With DFT (PBEsol), we obtain for Fe3CoNi3 (#160) a near-Fermi-level density of states (DOS, window half-width ≈ 0.2 eV) of 1.083 states/eV per atom, a near-EF spin polarization of -46.04 % and a highest spin moment of any atom of 2.466 μB.